DFT results

At the r²SCAN+rVV10 level, orthorhombic ZrMo₂CN₂ (Imm2) shows a formation energy of -0.72 eV/atom.
At the MS2 level, MgIn2Se4 (I-42m) (remark: doubtful: it includes the strain energy of another functional's geometry) shows a formation energy of -0.78 eV/atom.
According to rev-vdW-DF2, monoclinic MgZrF₆ (C2/m) has a formation energy of -3.68 eV/atom.
According to MS-B86bl, monoclinic LuSbI₆ (C2) (remark: doubtful: it includes the strain energy of another functional's geometry) has a formation energy of -0.86 eV/atom.
According to SevenNet-l3i5 (machine-learned potential), CrVO4-type InPO₄ (remark: doubtful: it relaxed to a cell whose proportions differ from the given one's by over 8%) has a formation energy of -1.98 eV/atom.
At the MACE-MPA-0 (machine-learned potential) level, monoclinic Ba₂C₂Te (C2/m) (remark: doubtful: it relaxed to a cell whose proportions differ from the given one's by over 8%) shows a formation energy of -0.70 eV/atom.
According to r²SCAN+D3(BJ)-ATM+SOC, monoclinic CdHg₄S₃Te₂ (Cm) (remark: doubtful: it includes the strain energy of another functional's geometry) has a formation energy of -0.31 eV/atom.
At the optB86b-vdW level, orthorhombic RuIr₃ (Pmmm) shows a formation energy of -0.03 eV/atom.
At the rev-vdW-DF2 level, tetragonal Sc₈In (I4/mmm) (remark: doubtful: it includes the strain energy of another functional's geometry) shows a formation energy of -0.09 eV/atom.
At the DFT-LDA level, NbIr5Al4 (P4/mmm) (remark: doubtful: it includes the strain energy of another functional's geometry) shows a formation energy of -0.87 eV/atom.
According to RPA@r²SCAN, IrPt2 (P-3m1) has a formation energy of 0.06 eV/atom.
At the optB88-vdW level, monoclinic Ti₂SiGe (P2/m) (remark: doubtful: it includes the strain energy of another functional's geometry) shows a formation energy of -0.45 eV/atom.